Calculated properties

According to RPBE//rev-vdW-DF2, the formation of C* and N* from surface-bound CN on the (111) facet of Rh with preadsorbed C at an areal density of 4.0 nm⁻² (1.01 nm² surface supercell) (remark: the layer rearranges into a higher form than its reference, and a lower one may exist) has an E_a from the adsorbed reactant of 1.88 eV. According to RPBE//rev-vdW-DF2, the reaction IrF* → Ir* + F* on Ir(211) precovered with 7.3 CO per nm² (1.09 nm² surface supercell) (remark: the layer rearranges into a higher form than its reference, and a lower one may exist; the layer has a lower arrangement that the search missed) has an E_a from the adsorbed reactant of 0.88 eV. According to optB88-vdW//rev-vdW-DF2, the reaction SiBr* → Br* + Si* on Si-terminated hexagonal MoSi2(10-11) (remark: the same calculation in rev-vdW-DF2 missed its lab check) has an E_a from the adsorbed reactant of 0.54 eV. According to optB88-vdW//rev-vdW-DF2, the reaction dmpd* → CH3C(CH)CHC(CH2)CH3* + H* on Ru(0001) (dmpd: 2,4-dimethylpentadienyl) (remark: the same calculation in rev-vdW-DF2 missed its lab check) has an E_a from the adsorbed reactant of 0.39 eV. According to rev-vdW-DF2, the bond scission of adsorbed OCH(O)NCHO that gives OCHNCHO* and O* on copper (111) (remark: this method missed its lab check) has an E_a from the adsorbed reactant of 0.29 eV. According to RPBE//rev-vdW-DF2, the bond scission of adsorbed CH2CO that gives CHCO* and H* on platinum (111) has an E_a from the adsorbed reactant of 0.85 eV and a transition-state energy referenced to the vapour-phase reactant of -0.24 eV. At the optB88-vdW//rev-vdW-DF2 level, the bond scission of adsorbed MoO2F2 that gives MoO2F* and F* on molybdenum (110) (remark: the same calculation in rev-vdW-DF2 missed its lab check; the saddle has no imaginary mode on a rigid slab; it probably has a faster way to split) shows an E_a from the adsorbed reactant of 0.42 eV and a transition-state energy referenced to the vapour-phase reactant of -3.66 eV. According to optB88-vdW//rev-vdW-DF2, the reaction AlF* → Al* + F* on Al/Ir-terminated IrAl(110) (remark: the same calculation in rev-vdW-DF2 missed its lab check) has an E_a from the adsorbed reactant of 1.74 eV and a transition-state energy referenced to the vapour-phase reactant of -1.35 eV.